First-principles data

bare Mo(110), surface Mo atom (bonded to 10 Mo, and to O and N of the adsorbate; 0.1 Å above the adsorbate-free surface's top heavy atom) beside intact adsorbed Co(CO)3(NO), coverage 0.89 per nm²; r2SCAN+rVV10; shortest bond length Mo-Mo: 2.64 Å; longest bond length Mo-Mo: 3.16 Å; bond length Mo-O (to the adsorbate): 2.06 Å; bond length Mo-N (to the adsorbate): 2.10 Å
amorphous ternary oxide containing indium and zinc in a mole ratio of 2 to 1, O atom (neighbours In at 2.17 Å (which has 6 O), In at 2.20 Å (3 O), In at 2.23 Å (6 O), In at 2.34 Å (6 O); 3.5 Å from the defect) at an O vacancy (charge 0; the missing O was bonded to 3 In; nearest metals In at 1.7 Å, In at 1.8 Å, In at 2.8 Å, In at 3.3 Å and In at 3.7 Å), 1 eV broadening, energy scale calibrated to ZnO's measured peak; LAK with a full core hole on r2SCAN geometries (remark: not checked against measurements; a learned potential made the glass); peak cross-section of the O K-edge absorption (1st of 3 peaks): 0.77 Mb; peak cross-section of the O K-edge absorption (2nd of 3 peaks): 0.88 Mb; peak cross-section of the O K-edge absorption (3rd of 3 peaks): 0.77 Mb
BiSbTe3 (#10), Ge at the Bi position, an ordered alloy, in the growth that favours it most, with chemical potentials relative to the elements of -0.26 eV for Ge and -0.67 eV for Bi; r2SCAN+rVV10 with HSE06 band edges + a hydrogenic model with r2SCAN's band mass (remark: an unsure finite-size correction; not checked against measurements); formation energy with Fermi level at valence band top (charge 0): 0.38 eV
sapphire (alumina), C at the O position next to an O vacancy, net spin 1 μB at charge -1 and 0 μB at charge -2, in a metastable form at charge -1; HSE06 + one-dimensional multiphonon theory (remark: such values missed their lab check badly, and real capture can be far faster); direct multiphonon capture cross-section at 300 K (electron capture at charge -1): 4.5e-21 cm²; direct multiphonon capture cross-section at 150 K (electron capture at charge -1): 4.4e-22 cm²; direct multiphonon capture cross-section at 450 K (electron capture at charge -1): 3.3e-20 cm²; direct multiphonon capture coefficient at 300 K (electron capture at charge -1): 8.6e-14 cm³/s; activation energy of the capture cross-section near 300 K (electron capture at charge -1): 0.11 eV
amorphous In2O3, O atom (bonded to 4 In; 3.14 Å from the defect) at an O vacancy with one H 2.1 Å away (charge -1; as H on metal; the missing O was bonded to 3 In; the metals nearest to the vacant site are In at 1.6 Å, In at 1.8 Å, In at 2.1 Å, In at 3.6 Å and In at 3.8 Å); HSE06 on r2SCAN geometries (remark: such values missed their lab check; a learned potential made the glass; it may ionize in a larger cell; metals trap two of the electrons, and in HSE06 such forms are almost never as stable as charge +1); quadrupole coupling C_Q of ¹⁷O: -3.67 MHz
H_i in a-Sn-Zn-O (Sn:Zn = 1:1), mean over sites; HSE06 (relaxed in HSE06) + transition-state theory with r2SCAN prefactors (remark: a learned potential made the glass; not checked against measurements; only 5 of 18 sites gave a value; in r2SCAN it would probably ionise first at most sites; a larger cell would probably lower r2SCAN's barrier at some sites); log10 of the lowest-barrier hop's rate per second (charge -1, from H on metal to a hydroxyl, at 100 °C): 3.5; log10 of the lowest-barrier hop's rate per second (charge -1, from H on metal to a hydroxyl, at 250 °C): 6.3; log10 of the lowest-barrier hop's rate per second (charge -1, from H on metal to a hydroxyl, at 400 °C): 7.9
amorphous ternary oxide containing gallium and zinc in a mole ratio of 5 to 1, O atom (bonded to 2 Ga and 1 Zn; 2.40 Å from the defect) at an O vacancy holding one H (charge -1; as H on metal; the missing O was bonded to 3 Ga and 1 Zn; nearest metals Ga at 1.6 Å, Ga at 1.7 Å, Ga at 2.3 Å, Zn at 2.6 Å and Ga at 3.4 Å); DFT (r2SCAN) (remark: such values missed their lab check; a learned potential made the glass; metals trap two of the electrons); quadrupole coupling C_Q of ¹⁷O: 4.77 MHz; field-gradient asymmetry η: 0.56
amorphous ternary oxide containing indium and gallium in a mole ratio of 2 to 1, Ga atom (neighbours O at 1.81, 1.84 and 1.90 Å; H at 1.66 Å; nearest metal In at 3.06 Å; 1.66 Å from the defect) at an O vacancy holding two H (charge +2; as one H on metal and a hydroxyl; the missing O was bonded to 2 In and 2 Ga; nearest metals Ga at 1.9 Å, In at 2.2 Å, In at 2.3 Å, Ga at 3.3 Å and Ga at 3.5 Å); HSE06 on r2SCAN geometries (remark: such values missed their lab check; a learned potential made the glass); quadrupole coupling C_Q of ⁷¹Ga: -18.2 MHz; field-gradient asymmetry η: 0.40
monoclinic HfO2 (P21/c), Si on Hf's site next to W on Hf's site, net spin 2 μB at charge 0 and 1 μB at charge -1, in a metastable form at charge -1; HISS (remark: such values missed their lab check); vertical photoionization energy (electron release from charge -1): 1.86 eV
rutile GeO2 (P42/mnm) containing 2.2×10²¹ cm⁻³ substitutional H on O sites (3.12% site fraction), periodic array of neutral dopants, at the undoped r2SCAN lattice, no spin-orbit coupling; HSE06 on r2SCAN geometries (remark: not checked against measurements; dopant states pin the Fermi level, so the carrier count is an estimate); Fermi level above the conduction band edge (undoped host with as many electrons in rigid bands): 0.979 eV; density of states at the Fermi level (undoped host with as many electrons in rigid bands): 1.6e+21 per eV per cm³
β-Si3N4(0001) surface bearing 6.0 OH and 6.0 NH per nm², with 0.7 HCl per nm² adsorbed, 1.50 nm² cell; r2SCAN+rVV10 (remark: the starting surface has a lower form); mean Bader charge (added H bonded to 1 N): 0.48 e; mean H-N bond length (added H bonded to 1 N): 1.037 Å
zinc-blende gallium phosphide (#216), Hf at the Ga position, charge -1, spin 1, about C3v symmetry, nucleus: P with 3 Ga at 2.34 Å and 1 Hf at 2.48 Å, 2.48 Å from the atom with the most spin, mean of 3 alike; DD-PBE0 on HSE06 geometries; net spin on the atom (in its Voronoi cell): 0.078 electrons
Mo3Si (Pm-3n), dissolved Co, rich limits set by the pure elements or spontaneous vacancies, ignoring other compounds; optB86b-vdW on r2SCAN geometries (remark: not checked against measurements); equilibrium activation energy of diffusion as an interstitial, from its most stable site (Mo-rich): 4.82 eV; equilibrium activation energy of diffusion as an interstitial, from its most stable site (Si-rich): 4.34 eV
cubic yttrium oxide (#206), Ca at the Y position, on the Y site with 6 O neighbours at a mean 2.28 Å, net spin 1 μB at charge 0 and 0 μB at charge -1; DFT (r2SCAN) (remark: the same atoms are lower as another defect; depends on the cell's size; the host also self-traps holes; from an extrapolated curve; such barriers missed their lab check, and real ones can be far lower); classical capture barrier from the configuration-coordinate curves (hole capture at charge -1): 0.02 eV; Marcus capture barrier (hole capture at charge -1): 0.02 eV
a bilayer of ZrSSe (Se-Zr-S from the bottom) on HfSe2 with its upper layer shifted 5/12 of the cell's long diagonal from AbC CaB stacking, sites lettered from the bottom, anions in capitals, strained to a common lattice, AbC AbC is at 1/3; r2SCAN+rVV10 (remark: not checked against measurements); energy relative to AbC AbC stacking: 12.67 meV per unit cell; interlayer spacing between the facing atomic planes: 3.175 Å; electrostatic potential step (vacuum above minus below): 37.7 mV
diamond-cubic germanium, Co on a lattice site, at the measured lattice, charge -2, spin 3/2, about Td symmetry, nucleus: Ge with 4 Ge at 2.44 to 2.46 Å, 10.11 Å from the atom with the most spin, mean of 12 alike; hybrid DFT (HSE06); net spin on the atom (in its Voronoi cell): 0.004 electrons; net p spin on the atom (in its PAW sphere): 0.002 electrons
the gas-phase protolysis Ta(NH2)3Cl2 + NH3 → Ta(NH2)4Cl + HCl; PW6B95-D3(BJ)//ωB97X-D3(BJ) (remark: the same calculation in ωB97M-V missed its lab check on transition metals' reaction enthalpies); reaction enthalpy at 298 K: 72.8 kJ/mol
diffusion of the pair of substitutional Cu and a vacancy on Ni sites along the Σ7 (321)[-111] symmetric tilt grain boundary in CsCl-type NiAl; RPBE (remark: not checked against measurements); segregation energy from the same defect in bulk NiAl (negative if bound): -0.31 eV
monoclinic zirconia, La at the Zr position next to an O vacancy, in its lowest form at each charge; hybrid DFT (HSE06) (remark: the supercell may bias an open shell's anisotropy; not checked against measurements); change in formation energy at a hydrostatic volume change of -1.5% (charge 0): 140 meV; change in formation energy at a hydrostatic volume change of +1.5% (charge 0): -153 meV; change in formation energy at -2% biaxial strain in the (001) plane (charge 0): 246 meV; change in formation energy at +2% biaxial strain in the (001) plane (charge 0): -288 meV; change in formation energy at -1% strain under uniaxial stress along [100] (charge 0): 34 meV; change in formation energy at +1% strain under uniaxial stress along [100] (charge 0): -43 meV
rutile (titanium dioxide), Ni at the Ti position, charge +2, spin 1, about Cs symmetry, nucleus: Ni with 6 O at 1.85 to 1.87 Å, part of the defect, 1.86 Å from the atom with the most spin; hybrid DFT (HSE06) (remark: transition-metal guests' couplings missed their lab check; a lower, rearranged state exists; the ground state is unsure; the orbital term is left out, and may be large); axial ⁶¹Ni hyperfine coupling b (A∥ = a + 2b): -1.01 MHz
amorphous ternary oxide containing gallium and zinc in a mole ratio of 2 to 1, O atom (bonded to 2 Ga and 1 Zn at 1.84 to 2.07 Å), defect-free, quenched sample 8; DFT (r2SCAN) (remark: such values missed their lab check; a learned potential made the glass; the sign means little, as η is near 1); quadrupole coupling C_Q of ¹⁷O: -4.91 MHz; field-gradient asymmetry η: 0.91
adsorbate-free Al(111) surface, ordered monolayer of the carboxylic acid C19H38O2 (R-COOH → RCOO* + ½ H2, R = octadecyl), 4.84 molecules per nm², 1 per cell; rev-vdW-DF2 (remark: not checked against measurements; a thicker slab binds a little more weakly); reaction energy per molecule (from the uncoated surface and the gas, negative if favourable): -3.16 eV; reaction energy per area (from the uncoated surface and the gas, negative if favourable): -15.3 eV/nm²
SiO2 (amorphous, 4.1 surface OH per nm²), surface O atom (bonded to Si, and to Al of the adsorbate; 0.7 Å below the adsorbate-free surface's top heavy atom; one of 2 alike) beside the adsorbed product of the step O-H* + (O)2AlMe* → (O)3Al* + CH4 (earlier: AlMe3 monomer binds at O-H and loses Me as CH4, then the grafted group loses Me as CH4 to another O-H), coverage 0.69 per nm²; r2SCAN+rVV10 (remark: one small patch, and a learned potential made the glass; the surface is metastable, as it has a lower form; the product may have lower forms); bond length O-Si: 1.64 Å; bond length O-Al (to the adsorbate): 1.73 Å
bare Pd(111) slab, Cl atom (in Cl3Si; bonded to Si; one of 2 alike) of reacted SiCl4 (split into Cl3Si (on Pd) and Cl (on Pd)), coverage 0.95 per nm²; r2SCAN+rVV10 (remark: other products may be lower); bond length Cl-Si: 2.10 Å; height above the adsorbate-free surface's top heavy atom: 2.9 Å